DFT results

Formula & Space group & System & Functional & Remark & Result \\
\hline
wurtzite cadmium selenide & - & Ge dopant on a Se site (Ge$_\text{Se}$), best-case growth conditions for incorporation, μ_Ge = 0 eV and μ_Se = -1.45 eV with the elemental standard states as zero & r2SCAN+rVV10 with HSE06 band edges & not checked against measurements & formation energy at the VBM for charge state +3 0.94 eV; formation energy at the VBM for charge state +2 0.93 eV; formation energy at the VBM for charge state +1 1.68 eV; formation energy at the VBM for charge state 0 2.35 eV; formation energy at the VBM for charge state -1 3.55 eV; formation energy at the VBM for charge state -2 5.37 eV \\
Si at the Σ5 (310)[001] symmetric tilt grain boundary in bcc Mo & - & on Mo sites, solute coverage 3.19 atoms/nm² & r2SCAN + Landauer transport & this method missed its lab check on pure metals' clean boundaries; the solute changed the boundary's structure & additional specific resistance due to the solute 0.327 fΩ m²; specific resistance 0.993 fΩ m²; average electron reflection coefficient 54.9 %; Landauer conductance per unit area 0.5532 ×10¹⁵ S/m² \\
gaseous Co(acac)3 & - & name: tris(acetylacetonato)cobalt & ωB97X-D3(BJ) & - & center-to-ligand Co-O separation 1.883 Å; smallest oxygen–cobalt–oxygen angle 88 deg; maximum O-Co-O angle 174 deg \\
monoclinic zirconium oxide & - & Te dopant on an O site (Te$_\text{O}$), O site, CN = 4 (Zr), d$_{avg}$ = 2.21 Å, M = 0 μB (q = +4), 1 μB (q = +3) & HISS & it has rearranged away from the named sites; one charge is never the lowest (negative U); an unsure charge correction & mass-weighted displacement ΔQ between charge states +4 and +3 3.65 amu^½ Å; peak atomic displacement for the +4/+3 charge-state pair 0.26 Å \\
bond-breaking step that turns adsorbed CHC into adsorbed C2 plus hydrogen adatom on Co/Si-terminated CoSi$_{2}$(110) & - & - & RPBE//rev-vdW-DF2 & not checked against measurements & ΔE$_{rxn}$ (species adsorbed separately) 0.49 eV \\
an isolated pair of neutral V and Sr atoms & - & lowest electronic state found, spin-unrestricted & scalar-relativistic r2SCAN & - & total spin squared ⟨S²⟩ at an interatomic distance of 0.25 Å 0.76; total spin squared ⟨S²⟩ at an interatomic distance of 0.3 Å 0.75; total spin squared ⟨S²⟩ at an interatomic distance of 0.35 Å 3.76; total spin squared ⟨S²⟩ at an interatomic distance of 0.4 Å 3.76; total spin squared ⟨S²⟩ at an interatomic distance of 0.45 Å 3.76; total spin squared ⟨S²⟩ at an interatomic distance of 0.5 Å 3.76 \\
amorphous InGaZnO4 with 6.9 OH per nm² & - & Hf atom (in Cl2Hf; bonded to 2 Cl, and to 2 O of the surface) of the adsorbed product of the step O-H* + O-HfCl3* → (O)2HfCl2* + HCl (earlier: HfCl4 binds at O-H and loses Cl as HCl), coverage 0.86 per nm² & HSE06 ΔSCF on r2SCAN+rVV10 geometries & not checked against measurements; one small patch, and a learned potential made the glass; the surface is metastable, as it has a lower form; the product may have lower forms; less sure for a transition metal in a compound & Hf 4f7/2 chemical shift referenced to the hafnium atom bonded to 4 Cl in the free HfCl$_{4}$ molecule -3.36 eV \\
process AgCl(N$_{2}$)(g) + e⁻ → Ag(N$_{2}$)(g) + Cl⁺(g) + 2e⁻ & - & - & B2GP-PLYP-D3(BJ)//ωB97X-D3(BJ) & not checked against measurements; a ligand is only loosely held, with no true bond & 0 K thermochemical threshold energy 16.52 eV \\
a free-standing (011) film of 4 cation layers cut from polar orthorhombic (Pca21) HfO2 & - & polar axis c, with 1 × (F⁻ added on the positive face and O replaced by F on the negative face) per 37 Å² cell & r2SCAN+rVV10 & not checked against measurements & E$_{surf}$ (mean of both faces, relative to the crystal and free HF and H2O at 0 K) 1.16 J m-2; formation energy relative to bulk monoclinic P21/c and gas-phase HF and H$_{2}$O at 0 K 718.5 meV per cation; relative energy of the parent bulk polymorph, referenced to bulk monoclinic P21/c 44.8 meV per cation; surface charge-pair formation energy E$_{f}$ with respect to the clean film (per pair, HF in, H$_{2}$O out, favorable if negative) -4.463 eV; difference in vacuum energy level, positively poled face minus negatively poled face 1.89 eV; Δ(E$_{vac}$ − E$_{VBM}$) relative to the bare film (bulk VBM, mean of the two faces) 1.06 eV \\
surface formed by adsorbing HCl on bare AlN(10-10) at an areal density of 2.2 nm⁻² & - & 0.93 nm² surface cell & r2SCAN+rVV10 & - & q_Cl from Bader charge analysis, averaged over added Cl with 1 Al in the first coordination shell -0.84 e; mean Cl-Al bond length for added Cl bonded to 1 Al 2.149 Å \\
(101) surface of α-cristobalite SiO$_{2}$ with a single-silanol density of 4.9 nm⁻² & - & C atom (in C7H12NZr; bonded to 3 H and N; one of 2 alike) of the adsorbed product of the step O-Zr(C5H5)(NMe2)2* → O-ZrH(C5H5)(NMe2)* + MeN=CH2 (earlier: ZrCp(NMe2)3 binds at O-H and loses NMe2 as HNMe2), surface coverage 0.61 nm⁻² & r2SCAN ΔSCF on r2SCAN+rVV10 geometries & its lab check passed, but had no case like this; the product may have lower forms & C 1s XPS binding energy referred to the vacuum level of the surface before adsorption and calibrated to a single measured peak 290.92 eV \\
copper dialuminide & No. 140 & Na dopant on a Cu site (Na$_\text{Cu}$), rich limits from the elemental reference phases or the onset of spontaneous vacancy formation, neglecting secondary compound phases & PBEsol on r2SCAN geometries & not checked against measurements & E$_{sol}$(Na), Cu-rich, μ_Na = E$_{bulk}$(Na) 3.03 eV; E$_{sol}$(Na), Al-rich, μ_Na = E$_{bulk}$(Na) 2.51 eV \\
reaction Ni(Me-amd)* → Ni(CH3NC(CH3)NCH2)* + H* on Ni(111) & - & Me-amd: N,N'-dimethylacetamidinate & harmonic transition-state theory on rev-vdW-DF2 & this method missed its lab check on barriers & log10 of the forward rate constant in s⁻¹ at 200 °C 7.7; log10 of the forward rate constant in s⁻¹ at 300 °C 8.7; log10 of the forward rate constant in s⁻¹ at 400 °C 9.4; base-10 logarithm of the per-site reverse rate constant in s⁻¹ at 300 °C and unit coverages 5.3 \\
4H-silicon carbide & - & Na dopant on a Si site (Na$_\text{Si}$), 1×10²⁰ cm⁻³ neutral defects on silicon k sites in 4H, 3 unpaired spins each & HSE06 (partly with r2SCAN force constants) + T-matrix and Boltzmann transport & the same calculation in r2SCAN missed its lab check; leaves out scattering by the defect's spin or reorientation; the change in the bonds probably reaches beyond the atoms calculated; from a small supercell, whose images affect the defect strongly & average phonon-defect scattering rate at 2 THz due to force-constant changes only 0.81 ns⁻¹; average phonon-defect scattering rate at 3 THz due to force-constant changes only 5.9 ns⁻¹; average phonon-defect scattering rate at 4 THz due to force-constant changes only 63 ns⁻¹; average phonon-defect scattering rate at 6 THz due to force-constant changes only 110 ns⁻¹; average phonon-defect scattering rate at 8 THz due to force-constant changes only 110 ns⁻¹; average phonon-defect scattering rate at 12 THz due to force-constant changes only 120 ns⁻¹ \\
anatase TiO$_{2}$ co-doped with 2 Ga and 2 Sb on Ti sites per 8 formula units & - & most stable configuration found, fully relaxed cell, P2 symmetry, ideal anatase axes with a ≤ b & DFT-LDA & the same calculation in r2SCAN+rVV10 missed its lab check & wavenumber of the soft transverse optical phonon polarised along a 268 cm-1; frequency of the b-polarised soft phonon 268 cm-1; soft-mode frequency (E ∥ c) 183 cm-1; soft-mode fraction of the ionic dielectric constant along a 0.25; fraction of the b-axis ionic permittivity due to the soft mode 0.25; relative contribution of the soft mode to the lattice dielectric constant along c 0.10 \\
gas-phase ligand exchange Rh(hfac)(CO)2 + AlH3 → RhH(CO)2 + AlH2(hfac) & - & hfac: hexafluoroacetylacetonate & ωB97X-D3(BJ) & - & first reactant's reacting Rh–O bond length 2.05 Å; Mayer bond order in reactant 1 of the Rh–O bond involved in the reaction 0.74; Rh partial charge in the first reactant (Hirshfeld scheme) 0.25 e; length of the reacting Al–H bond in the second reactant 1.59 Å; Al–H Mayer bond order in the second reactant (reacting bond) 0.95; Hirshfeld partial charge on the Al atom of the second reactant 0.49 e \\
amorphous MoO$_{3}$ with 4.1 OH/nm² (model of the native oxide on Mo) & - & bis(acetylacetonato)dicarbonylruthenium adsorbed, 1.46 nm² supercell & r2SCAN+rVV10 & one patch of a glass that a learned potential made & minimum O(molecule)–H(surface) distance 1.51 Å; Bader charge of the adsorbate 0.10 e \\
titanium monocarbide & No. 225 & H trapped at a vacancy of C, H coordinated by 6 Ti & PBEsol on rescaled r2SCAN geometries & not checked against measurements & E$_{b}$ of interstitial H to the vacancy (no ZPE, E$_{b}$ > 0 for attraction) 1.88 eV; trapping energy of interstitial hydrogen at the vacancy (positive if trapping is favourable, including r2SCAN zero-point energy) 2.04 eV \\
hcp Ru$_{0.833}$Ta$_{0.167}$ random solid solution with the (0001) plane displaced by (1/2)(1/3)[1-100] & - & neglecting segregation & r2SCAN meta-GGA & rough & out-of-plane expansion at the fault 0.08 Å \\
amorphous In-Ga oxide (In:Ga = 1:2) & - & 108 O atoms, defect-free, quenched sample 2 & r2SCAN meta-GGA & not checked against measurements; a learned potential made the glass & initial-state σ(ΔE$_{B}$) of O 1s across atoms 0.35 eV; minimum initial-state O 1s binding energy shift relative to the mean -0.66 eV; maximum initial-state O 1s CLS (site BE minus the atoms' mean BE) 0.82 eV \\
a Ga vacancy with added H near the interface of amorphous Al2O3 on amorphous InGaZnO4 & - & 2.2 Å into the amorphous InGaZnO4 from interface 1 & r2SCAN meta-GGA & one site in one model; includes a wider rearrangement of the stack; the passivant doesn't stay bonded at the defect; its depth differs with its charge; not checked against measurements & energy required to remove the H atom to a free neutral atom at fixed defect charge +2 5.06 eV; energy required to remove the H atom to a free neutral atom at fixed defect charge +1 4.30 eV \\
H-covered Si(110) surface, apart from the reacting sites & - & reaction SiH4(g) → SiH3* + H* (dissociative adsorption; SiH3 goes to the Ge atom and H to the Si atom) at two bonded surface atoms (bare Si and bare Ge), 1.25 nm² surface cell & transition-state theory on rev-vdW-DF2//r2SCAN+rVV10 & r2SCAN+rVV10 missed its lab check on barriers & log10 of the reaction rate per free site in s⁻¹ from the gas at 1 Torr and 400 °C 0.5; log10 of the reaction rate per free site in s⁻¹ from the gas at 1 Torr and 600 °C 1.0; log10 of the reaction rate per free site in s⁻¹ from the gas at 1 Torr and 800 °C 1.4; log10 of the reaction rate per free site in s⁻¹ from the gas at 1 Torr and 1000 °C 1.7; lg(k/s⁻¹), adsorbed state → TS, at 400 °C 8.2; lg(k/s⁻¹), adsorbed state → TS, at 600 °C 9.0 \\
Al segregated at the Σ3 (112)[1-10] symmetric tilt grain boundary in fcc Cu & - & substituted for the most compressed Cu atom, one solute atom per 0.63 nm² of grain boundary & r2SCAN meta-GGA & this method missed its lab check & solute binding energy relative to a substitutional site in bulk Cu, negative if bound 0.08 eV \\
a-Ga$_{2}$O$_{3}$ & - & O atom (bonded to 3 Ga at 1.83 to 1.92 Å), quenched, defect-free, sample ID 2 & r2SCAN with semicore states & such values missed their lab check; a learned potential made the glass & ¹⁷O quadrupolar coupling constant C_Q 5.22 MHz \\